Q: What does PET-MAD-S 1.6 (machine-learned potential) give for PdSiTe (Pca2$_{1}$)?
A: The volume is 20.3 Å³/atom.

Q: What does DFT (PBEsol) give for hexagonal tricobalt nitride ((10$\bar{1}$0) plane strained biaxially by -1.6%)?
A: The volume is 9.1 Å³/atom.

Q: What does PET-OMat-S (machine-learned potential) give for Pb$_{2}$CGe (R3m) (ε_[0001] = +1.5%, uniaxial)?
A: The volume is 26.2 Å³/atom.

Task: estimate the HSE06 hybrid DFT result for Ge$_{4}$SPoTe$_{2}$ (Fmm2) ((001) plane strained biaxially by +0.8%) (remark: doubtful: the cell may not be fully relaxed).
Answer: volume 27.3 Å³/atom